Simulation summary

Q: What does DFT (r2SCAN) give for monoclinic O6 Si2 Ti1 (C2, No. 5) (remark: doubtful)?
A: The electron effective mass is 6.28 electron masses.

Q: What does DFT-PBEsol give for orthorhombic Nb1 O4 Y1 (Cmmm, No. 65)?
A: The electron effective mass is 0.83 electron masses.

Task: estimate the DFT-PBE result for orthorhombic In2 N4 Sc1 Y1 (Pmm2, No. 25).
Answer: electron effective mass 0.20 electron masses

Q: What does DFT-PBE give for rhombohedral Al1 Bi2 Fe1 O6 (R3, No. 146) (+1.5% biaxial strain in the (0001) plane, other dimensions held) (remark: doubtful)?
A: The electron effective mass is 7.47 electron masses.

Task: estimate the DFT-PBE result for trigonal Al1 Ga5 P6 (P3m1, No. 156) (-0.5% uniaxial strain along [1-100]) (remark: doubtful).
Answer: electron effective mass 0.17 electron masses

Task: estimate the optB86b-vdW result for monoclinic In1 O3 Sc1 (C2/m, No. 12).
Answer: electron effective mass 0.43 electron masses

Q: What does DFT-PBEsol give for wurtzite AlN (P63mc) (-1% uniaxial strain along [0001])?
A: The electron effective mass is 0.30 electron masses.

Q: What does MS2 give for Al2BiSe4 (P4/nnc)?
A: The electron effective mass is 0.63 electron masses.